Computed values

formula	symmetry	method	result
Li2CaTiO4	I-42m	MACE-MPA-0 (machine-learned potential)	wavenumber of the lowest-lying optical phonon at the Brillouin zone centre (negative if imaginary) 147.3 cm⁻¹
Zn8Te7S	P3m1	PET-OMat-S (machine-learned potential)	shear modulus (VRH average) 23.01 GPa; E_VRH 59.04 GPa; highest phonon frequency at q = 0 for the cell used in the calculation 257.5 cm⁻¹; ΔE_mix vs. P63mc ZnS and P63mc ZnTe 20.34 meV per atom; Poisson's ratio ν_H in the Hill approximation 0.283; speed of sound (longitudinal, polycrystalline) 3.780 km s⁻¹
In4Al3Sb3As4	R3m	r2SCAN meta-GGA	ΔH_f -0.34 eV per atom
Sc4ZrTiIn6	I4/mmm	HSE06 hybrid DFT	electronic DOS in a window of about ±0.4 eV centered on the Fermi energy 0.419 states/eV per atom; spin polarization around the Fermi energy 17.22 %; largest on-site spin moment 1.256 μB